Relaxed structures from a DFT study of Be on Al's site at the threading screw (c-type) dislocation in AlN (P63mc)

They can include metastable forms and reference structures, such as a clean host or a free molecule. Learned potentials proposed many of the starting structures, and made any amorphous part.

The defect in the dipole's cell (Al335BeN336, charge -1), relaxed in r2SCAN:
672
Lattice="17.0646 -18.8737 2.4891 20.2065 18.8737 -2.4891 0 0 9.9566" pbc="T T T"
N 26.634 11.691 -1.41
N 17.355 11.697 -1.319
N 15.792 14.402 -1.315
N 20.442 11.701 -1.19
N 23.54 11.698 -1.225
N 18.863 14.424 -1.051
Al 14.233 9.896 -1.031
N 21.976 14.411 -1.018
Al 26.664 9.886 -0.873
Al 15.808 7.225 -0.834
Al 25.12 7.189 -0.766
Al 17.345 9.9 -0.766
Al 15.77 12.591 -0.816
Al 18.907 7.195 -0.66
Al 20.449 9.892 -0.651
Al 23.557 9.889 -0.691
Al 25.105 12.582 -0.663
N 20.389 17.116 -0.736
Al 17.362 4.504 -0.575
Al 23.586 4.485 -0.565
Al 22.016 7.188 -0.638
Al 18.876 12.597 -0.598
Al 21.99 12.588 -0.555
Al 20.47 4.496 -0.496
Al 17.274 15.284 -0.431
Al 20.411 15.281 -0.343
N 34.335 1.798 -0.172
N 4.899 4.503 -0.092
Al 26.501 -0.91 0.139
Al 1.77 0.882 0.133
Al 4.873 0.882 0.115
N 7.971 4.605 0.101
Be 29.052 -1.44 0.224
Al 14.134 -0.92 0.19
Al 35.926 0.875 0.211
N 9.326 2.064 0.172
Al 7.924 0.929 0.262
N 31.181 1.769 0.305
N 32.839 4.515 0.269
Al 32.81 0.829 0.428
N 9.596 7.194 0.394
Al 15.781 -3.574 0.484
Al 6.441 3.594 0.493
N 11.155 9.876 0.525
N 11.064 -4.487 0.606
N 29.752 -4.52 0.628
N 11.157 4.491 0.585
Al 11.063 1.499 0.666
N 29.729 4.51 0.672
N 12.713 7.194 0.75
Al 28.054 -3.77 0.843
Al 12.671 -3.518 0.822
Al 7.976 6.344 0.805
Al 26.605 -6.365 0.852
Al 9.443 3.764 0.884
N 28.192 7.198 0.87
N 14.263 9.892 0.87
N 12.878 1.954 1.034
Al 31.32 3.566 0.986
N 26.632 9.882 1.026
N 7.965 -4.479 1.068
N 28.238 1.732 1.07
N 14.291 4.548 1.085
N 26.651 4.477 1.085
N 15.826 7.207 1.067
N 25.097 7.182 1.133
N 17.366 9.901 1.134
N 15.814 12.601 1.077
Al 11.131 -6.273 1.185
N 9.541 -1.738 1.236
Al 11.121 6.297 1.159
N 18.913 7.182 1.242
N 20.453 9.898 1.25
N 23.544 9.896 1.21
N 25.081 12.6 1.239
Al 9.57 -8.979 1.326
Al 29.727 -6.293 1.253
N 17.363 4.471 1.326
N 23.568 4.464 1.338
Al 29.781 6.287 1.283
N 22.008 7.181 1.264
Al 12.678 8.994 1.305
N 18.897 12.618 1.3
N 21.989 12.607 1.345
N 4.88 -4.47 1.365
N 31.194 -1.72 1.373
N 20.465 4.468 1.407
Al 9.554 -3.619 1.526
N 6.402 -1.772 1.547
N 25.145 1.748 1.487
Al 28.247 3.572 1.505
Al 12.713 3.677 1.55
Al 28.221 8.984 1.466
Al 14.225 11.692 1.461
N 17.311 15.336 1.457
Al 8.008 -6.296 1.561
N 29.774 -1.137 1.624
Al 29.788 0.815 1.551
N 15.789 1.747 1.562
N 18.909 1.764 1.641
N 22.03 1.761 1.63
Al 14.244 6.341 1.564
Al 26.678 6.28 1.617
Al 15.791 9.007 1.615
N 20.419 15.311 1.553
Al 31.234 -3.634 1.661
N 3.311 -1.765 1.701
Al 25.108 8.976 1.712
Al 26.644 11.654 1.672
N 34.278 -1.732 1.753
Al 17.346 6.295 1.8
Al 23.57 6.28 1.834
Al 18.895 8.989 1.796
Al 22.003 8.985 1.829
Al 17.329 11.695 1.757
Al 15.699 14.408 1.767
Al 6.448 -3.607 1.932
N 20.461 -0.927 1.943
Al 15.789 3.606 1.899
Al 25.145 3.583 1.897
Al 20.459 6.287 1.893
Al 20.433 11.691 1.885
Al 23.544 11.683 1.852
N 17.326 -0.931 1.971
N 23.594 -0.936 1.95
N 26.729 -0.94 2.021
N 1.767 0.925 2.035
N 4.877 0.93 2.021
Al 18.907 3.597 2.049
Al 22.026 3.591 2.049
Al 18.842 14.399 2.02
Al 3.328 -3.598 2.103
N 14.113 -0.974 2.11
N 7.93 0.943 2.128
Al 26.704 0.898 2.117
N 35.917 0.931 2.108
Al 21.972 14.384 2.056
N 18.891 -3.61 2.236
N 22.013 -3.612 2.232
Al 7.855 -0.883 2.241
Al 10.652 -0.712 2.208
Al 14.158 0.946 2.173
N 25.137 -3.616 2.343
Al 17.344 0.91 2.313
Al 20.472 0.908 2.329
Al 23.602 0.905 2.29
N 32.784 0.94 2.323
Al 20.374 17.077 2.328
N 18.85 -14.379 2.363
N 20.44 -6.293 2.419
N 15.766 -3.614 2.38
Al 1.748 -0.91 2.421
Al 4.859 -0.911 2.362
N 10.965 1.002 2.428
N 6.461 3.619 2.4
N 15.73 -14.378 2.475
N 17.309 -11.686 2.536
N 20.419 -11.68 2.494
N 18.875 -8.987 2.52
N 21.983 -8.978 2.542
N 17.327 -6.295 2.486
N 23.558 -6.3 2.5
Al 32.647 -0.934 2.536
Al 35.869 -0.911 2.459
N 23.518 -11.652 2.604
N 15.769 -8.994 2.643
Al 18.903 -1.778 2.637
Al 22.034 -1.779 2.63
N 14.2 -11.668 2.722
N 25.102 -9 2.717
N 14.214 -6.329 2.694
N 12.642 -3.673 2.727
N 28.217 -3.676 2.7
Al 15.762 -1.764 2.715
Al 25.183 -1.774 2.702
Al 3.324 1.779 2.707
N 9.549 3.693 2.745
N 8.021 6.322 2.705
N 26.659 -6.325 2.751
Al 28.405 -1.826 2.829
Al 6.415 1.784 2.791
Al 17.3 -15.299 2.923
Al 20.404 -15.298 2.882
N 12.646 -8.979 2.899
Al 20.456 -4.471 2.882
Al 23.573 -4.47 2.941
Al 34.366 1.765 2.901
N 31.304 3.683 2.866
N 11.086 -11.667 3.018
Al 17.346 -4.472 2.953
Al 4.894 4.484 2.983
Al 14.199 -15.308 3.115
Al 18.869 -12.597 3.053
Al 21.964 -12.588 3.088
Al 20.43 -9.884 3.107
Al 18.893 -7.178 3.061
Al 21.992 -7.17 3.074
N 11.084 -6.29 3.087
Al 9.486 1.849 3.057
N 11.162 6.272 3.06
Al 15.767 -12.596 3.168
Al 17.334 -9.894 3.155
Al 23.518 -9.87 3.213
N 9.535 -8.979 3.225
Al 15.797 -7.196 3.195
Al 25.085 -7.192 3.245
N 29.771 -6.304 3.15
Al 14.251 -4.527 3.173
Al 26.654 -4.496 3.203
Al 7.97 4.52 3.231
N 29.745 6.308 3.183
N 12.716 8.965 3.205
Al 14.231 -9.882 3.343
Al 12.73 -1.948 3.306
Al 32.887 4.531 3.328
Al 12.673 -12.58 3.42
N 9.414 -3.721 3.394
N 29.734 1.044 3.394
Al 31.34 1.91 3.408
N 12.683 3.527 3.449
N 28.166 3.634 3.395
N 28.194 8.994 3.366
N 14.277 11.664 3.361
Al 26.636 -9.884 3.459
Al 12.682 -7.189 3.484
N 7.95 -6.324 3.461
N 31.321 -3.616 3.472
N 14.259 6.271 3.459
N 26.639 6.292 3.518
Al 9.567 7.19 3.464
N 15.817 8.973 3.513
Al 11.124 -9.885 3.636
Al 28.192 -7.196 3.558
N 25.089 8.982 3.613
Al 11.131 9.887 3.605
N 26.63 11.675 3.573
Al 11.1 -4.501 3.672
Al 29.767 -4.499 3.735
Al 11.078 4.494 3.681
N 17.361 6.266 3.699
N 23.552 6.266 3.735
N 18.911 8.974 3.696
N 22.001 8.98 3.731
N 17.367 11.68 3.655
N 15.83 14.384 3.671
Al 9.564 -7.2 3.844
N 6.41 -3.575 3.842
N 10.955 -1.377 3.797
N 15.804 3.563 3.791
N 25.109 3.555 3.801
Al 29.779 4.511 3.756
N 20.459 6.269 3.793
Al 12.67 7.188 3.839
N 20.45 11.692 3.787
N 23.542 11.697 3.753
N 18.908 3.57 3.948
N 22.011 3.566 3.948
Al 28.223 7.198 3.943
Al 14.233 9.883 3.949
N 18.895 14.403 3.92
N 3.315 -3.569 4.002
N 26.656 0.847 3.991
N 21.99 14.408 3.959
N 7.88 -0.87 4.087
N 14.156 0.869 4.089
Al 28.193 1.877 4.081
Al 14.216 4.49 4.14
Al 15.788 7.19 4.143
Al 26.661 9.875 4.108
Al 15.789 12.576 4.143
Al 7.954 -4.59 4.184
Al 9.273 -2.049 4.217
N 17.339 0.878 4.207
N 20.466 0.879 4.227
N 23.583 0.873 4.187
Al 26.677 4.513 4.176
Al 25.115 7.19 4.212
Al 17.343 9.884 4.209
N 20.431 17.112 4.233
N 1.741 -0.88 4.32
N 4.847 -0.879 4.261
Al 12.512 1.779 4.258
Al 18.9 7.185 4.317
Al 22.012 7.184 4.34
Al 20.449 9.885 4.326
Al 23.557 9.888 4.287
Al 25.107 12.582 4.314
Al 4.879 -4.5 4.442
N 35.861 -0.871 4.352
N 32.601 -0.794 4.419
Al 17.337 4.491 4.401
Al 23.582 4.482 4.414
Al 18.887 12.583 4.377
Al 21.995 12.585 4.422
N 18.927 -1.807 4.536
N 22.061 -1.807 4.529
Al 20.463 4.489 4.482
Al 17.329 15.269 4.517
N 15.829 -1.82 4.611
N 25.248 -1.809 4.601
N 3.343 1.804 4.608
Al 15.74 1.803 4.584
Al 25.173 1.782 4.593
Al 20.432 15.276 4.628
Al 6.405 -1.808 4.682
N 28.599 -1.827 4.725
N 6.488 1.804 4.692
Al 18.901 1.803 4.709
Al 22.036 1.796 4.705
N 17.298 -15.265 4.823
N 20.411 -15.265 4.783
N 20.471 -4.492 4.784
N 23.608 -4.493 4.848
Al 3.305 -1.805 4.783
Al 34.231 -1.773 4.785
N 34.37 1.831 4.806
N 17.351 -4.5 4.853
N 9.67 1.851 4.914
N 4.92 4.493 4.886
N 14.188 -15.263 5.011
N 18.871 -12.579 4.954
N 21.981 -12.573 4.989
N 20.439 -9.882 5.008
N 18.896 -7.19 4.963
N 22.012 -7.183 4.976
Al 30.666 -1.136 4.987
Al 17.38 -0.882 5.041
Al 20.494 -0.886 5.014
Al 23.645 -0.888 5.007
Al 26.915 -0.93 5.006
N 15.757 -12.574 5.068
N 17.331 -9.893 5.055
N 23.547 -9.876 5.112
N 15.796 -7.219 5.095
N 25.129 -7.199 5.142
N 14.277 -4.603 5.07
N 26.746 -4.502 5.096
N 12.923 -2.063 5.136
Al 1.777 0.882 5.112
Al 4.904 0.879 5.103
N 8.045 4.508 5.122
Al 17.276 -17.097 5.237
N 14.212 -9.87 5.242
Al 14.327 -0.927 5.215
Al 8.102 0.923 5.192
Al 35.928 0.882 5.191
N 32.879 4.606 5.228
N 12.655 -12.539 5.312
Al 18.918 -3.574 5.314
Al 22.036 -3.575 5.306
N 31.404 2.089 5.253
Al 18.859 -14.397 5.44
N 26.673 -9.896 5.358
N 12.653 -7.192 5.387
Al 15.811 -3.59 5.446
Al 25.161 -3.573 5.438
Al 32.827 0.946 5.425
N 9.608 7.182 5.362
N 11.094 -9.875 5.536
N 28.251 -7.212 5.456
Al 20.454 -6.27 5.496
Al 6.463 3.577 5.487
N 11.16 9.866 5.503
Al 15.758 -14.394 5.553
Al 17.328 -11.694 5.614
Al 20.423 -11.686 5.572
Al 18.889 -8.981 5.597
Al 21.985 -8.971 5.622
Al 17.354 -6.28 5.559
Al 23.562 -6.271 5.58
N 11.091 -4.487 5.571
N 29.876 -4.52 5.635
Al 11.189 -1.492 5.643
N 11.178 4.492 5.574
Al 23.512 -11.67 5.69
Al 15.8 -8.995 5.722
N 9.537 -7.188 5.746
N 29.73 4.552 5.664
N 12.71 7.181 5.736
Al 14.234 -11.669 5.797
Al 25.091 -8.984 5.793
Al 14.275 -6.337 5.786
Al 26.668 -6.285 5.814
Al 28.293 -3.545 5.758
Al 9.573 3.526 5.803
Al 8.014 6.289 5.776
N 28.184 7.224 5.844
N 14.266 9.877 5.849
Al 12.808 -3.758 5.855
Al 29.85 1.248 5.904
N 28.113 1.9 5.939
Al 12.681 -8.983 5.976
N 9.371 -1.948 6.028
Al 31.385 3.745 6.012
N 14.28 4.484 6.022
N 15.82 7.186 6.04
N 26.64 9.908 6.008
N 15.839 12.556 6.044
Al 11.125 -11.671 6.098
N 7.957 -4.543 6.088
N 26.636 4.524 6.077
Al 11.117 6.279 6.149
N 25.092 7.202 6.112
N 17.371 9.881 6.11
Al 11.13 -6.289 6.15
Al 29.756 -6.283 6.237
N 12.703 1.745 6.187
N 18.914 7.178 6.219
N 22.009 7.182 6.242
N 20.458 9.893 6.228
N 23.546 9.903 6.188
N 25.094 12.612 6.214
Al 9.573 -8.985 6.301
N 4.884 -4.466 6.342
N 17.363 4.474 6.304
N 23.57 4.465 6.316
Al 29.773 6.326 6.26
Al 12.68 8.983 6.284
N 18.91 12.6 6.279
N 21.998 12.606 6.323
N 20.467 4.47 6.384
Al 28.223 9.004 6.446
Al 14.236 11.673 6.438
N 17.367 15.302 6.419
Al 9.537 -3.669 6.544
N 25.159 1.735 6.496
N 15.837 1.774 6.488
Al 12.691 3.625 6.482
Al 28.221 3.633 6.52
Al 14.24 6.3 6.519
N 20.446 15.305 6.53
Al 8.005 -6.335 6.561
Al 31.344 -3.593 6.649
N 31.41 -1.763 6.632
N 6.457 -1.744 6.578
N 18.923 1.768 6.611
N 22.035 1.763 6.607
Al 26.67 6.312 6.603
Al 15.791 8.989 6.589
N 3.337 -1.763 6.685
N 34.425 -1.758 6.674
Al 25.112 8.994 6.691
Al 17.347 11.667 6.737
Al 26.667 11.69 6.65
Al 17.348 6.295 6.777
Al 23.572 6.283 6.811
Al 18.901 8.982 6.775
Al 22.008 8.986 6.807
Al 23.556 11.689 6.829
Al 15.811 14.311 6.76
Al 6.458 -3.602 6.91
N 26.836 -1.04 6.938
N 17.37 -0.929 6.947
N 20.48 -0.926 6.916
N 23.609 -0.939 6.905
Al 15.795 3.61 6.876
Al 25.148 3.583 6.875
Al 20.461 6.287 6.87
Al 20.446 11.684 6.864
N 1.787 0.925 7.013
N 4.918 0.931 6.999
Al 18.911 3.599 7.023
Al 22.028 3.592 7.025
Al 18.882 14.378 7
Al 21.994 14.381 7.035
N 17.277 -17.068 7.139
Al 3.34 -3.597 7.083
N 14.322 -0.938 7.079
Al 26.764 0.879 7.062
N 35.936 0.928 7.095
N 8.13 0.975 7.114
N 18.906 -3.61 7.215
N 22.024 -3.616 7.207
Al 8.093 -0.944 7.179
Al 11.577 0.739 7.163
Al 14.38 0.889 7.187
N 18.86 -14.38 7.342
N 25.146 -3.635 7.335
Al 4.903 -0.909 7.342
Al 17.379 0.912 7.286
Al 20.482 0.908 7.303
Al 23.603 0.901 7.261
N 32.819 0.936 7.313
Al 20.426 17.066 7.319
N 20.448 -6.297 7.397
N 15.79 -3.616 7.352
N 11.296 -0.978 7.389
Al 1.78 -0.91 7.398
Al 32.94 -0.935 7.421
Al 35.949 -0.916 7.433
Al 30.247 -0.518 7.371
N 6.479 3.614 7.383
N 15.746 -14.363 7.454
N 17.318 -11.681 7.515
N 20.429 -11.686 7.473
N 18.882 -8.988 7.498
N 21.991 -8.99 7.521
N 17.337 -6.297 7.461
N 23.562 -6.308 7.479
N 23.54 -11.685 7.587
N 15.777 -8.984 7.622
N 28.254 -3.741 7.644
Al 18.924 -1.778 7.617
Al 22.038 -1.782 7.6
Al 25.156 -1.78 7.64
N 14.218 -11.638 7.697
N 25.105 -9.015 7.689
N 26.667 -6.361 7.7
N 14.23 -6.314 7.687
N 12.7 -3.684 7.716
Al 15.834 -1.78 7.735
Al 3.347 1.779 7.68
Al 6.483 1.765 7.727
N 9.601 3.677 7.709
N 8.032 6.328 7.669
N 9.601 8.971 7.847
Al 17.307 -15.297 7.9
Al 20.416 -15.299 7.859
N 12.65 -8.966 7.877
Al 17.358 -4.478 7.928
Al 20.463 -4.475 7.861
Al 23.568 -4.481 7.929
N 29.755 1.184 7.867
Al 34.388 1.78 7.884
N 31.33 3.699 7.904
Al 18.874 -12.598 8.032
N 11.09 -11.642 8.001
Al 18.898 -7.181 8.04
Al 12.761 -1.836 8.018
Al 4.903 4.474 7.964
Al 14.207 -15.274 8.08
Al 15.774 -12.584 8.145
Al 21.974 -12.599 8.069
Al 17.339 -9.891 8.135
Al 20.434 -9.889 8.086
Al 21.995 -7.18 8.053
N 11.088 -6.263 8.053
N 29.787 -6.322 8.135
Al 28.096 -2.001 8.131
N 11.165 6.291 8.051
Al 23.528 -9.892 8.188
N 9.537 -8.956 8.203
Al 15.807 -7.19 8.182
Al 25.088 -7.21 8.215
Al 26.654 -4.553 8.151
Al 14.279 -4.51 8.2
Al 7.995 4.531 8.16
N 29.74 6.312 8.159
N 12.719 8.977 8.183
Al 14.239 -9.863 8.323
Al 9.51 1.953 8.296
Al 32.912 4.538 8.336
N 28.193 8.997 8.346
N 14.265 11.68 8.337
Al 12.696 -12.526 8.401
Al 26.638 -9.897 8.434
N 9.564 -3.517 8.444
Al 31.323 1.894 8.352
N 28.185 3.579 8.422
N 12.83 3.724 8.352
N 14.299 6.327 8.42
Al 9.567 7.189 8.447
Al 12.685 -7.176 8.458
Al 28.192 -7.208 8.536
N 7.99 -6.264 8.457
N 26.645 6.286 8.503
N 15.824 8.997 8.489
Al 11.125 -9.864 8.617
N 31.409 -3.698 8.55
Al 11.146 4.504 8.64
N 25.092 8.986 8.591
Al 11.126 9.875 8.583
Al 11.172 -4.481 8.668
Al 29.76 -4.53 8.704
Al 29.779 4.518 8.74
N 17.37 6.279 8.68
N 23.555 6.27 8.712
N 18.91 8.984 8.676
N 22.001 8.984 8.709
Al 9.581 -7.177 8.835
N 6.442 -3.559 8.803
N 29.74 -1.366 8.807
N 11.283 1.386 8.767
N 15.831 3.578 8.786
N 25.109 3.558 8.772
N 20.462 6.275 8.771
Al 12.686 7.202 8.805
N 18.921 3.574 8.923
N 22.014 3.572 8.925
Al 28.225 7.199 8.928
N 3.338 -3.569 8.982
N 26.697 0.817 8.97
N 14.353 0.874 9.035
Al 8.033 -4.483 9.141
N 8.091 -0.866 9.097
Al 28.358 1.773 9.097
Al 26.687 4.493 9.15
Al 14.291 4.594 9.137
N 4.905 -0.877 9.236
N 17.383 0.879 9.186
N 20.471 0.881 9.204
N 23.573 0.877 9.159
Al 12.966 2.054 9.176
Al 9.736 -1.776 9.269
N 1.777 -0.882 9.299
N 32.86 -0.915 9.296
N 35.933 -0.886 9.339
Al 4.911 -4.489 9.418
Al 31.35 -1.98 9.398
N 18.88 -1.807 9.519
N 21.979 -1.813 9.501
N 25.007 -1.826 9.532
Al 25.181 1.789 9.536
Al 6.507 -1.801 9.599
N 15.744 -1.804 9.637
N 3.324 1.807 9.581
N 6.418 1.821 9.624
Al 15.833 1.811 9.62
Al 18.924 1.809 9.695
Al 22.036 1.806 9.682
N 17.304 -15.264 9.8
N 20.42 -15.266 9.759
N 17.319 -4.494 9.832
N 20.442 -4.497 9.762
N 23.553 -4.514 9.827
Al 3.347 -1.804 9.755
Al 34.376 -1.828 9.799
N 18.87 -12.579 9.933
N 18.88 -7.188 9.942
N 27.708 -2.195 9.905
N 12.561 -1.848 9.876
N 14.193 -15.256 9.983
N 15.757 -12.57 10.047
N 21.981 -12.582 9.969
N 17.322 -9.884 10.035
N 20.431 -9.886 9.987
N 21.992 -7.193 9.953
N 26.599 -4.672 10.041
Al 17.331 -0.878 10.032
Al 20.443 -0.882 9.998
Al 23.514 -0.876 9.999
N 23.534 -9.892 10.086
N 25.087 -7.251 10.115
N 15.769 -7.19 10.08
N 14.195 -4.506 10.092
Al 17.293 -17.094 10.215
N 14.208 -9.864 10.223
N 12.659 -12.536 10.301
Al 18.893 -3.574 10.293
Al 22 -3.578 10.287
Al 18.864 -14.397 10.418
N 12.637 -7.182 10.357
N 28.224 -7.23 10.438
Al 25.105 -3.593 10.392
Al 15.764 -14.391 10.529
Al 20.422 -11.689 10.549
N 11.092 -9.87 10.516
Al 17.339 -6.272 10.542
Al 20.44 -6.273 10.475
Al 17.326 -11.689 10.592
Al 18.883 -8.98 10.576
Al 21.978 -8.977 10.597
Al 23.541 -6.286 10.554
Al 23.513 -11.679 10.66
Al 15.789 -8.978 10.702
N 9.538 -7.179 10.733
Al 14.237 -11.663 10.781
Al 25.072 -9.011 10.772
Al 14.233 -6.284 10.758
Al 12.677 -8.973 10.955
Al 11.124 -11.668 11.077
N 17.27 -17.068 12.116
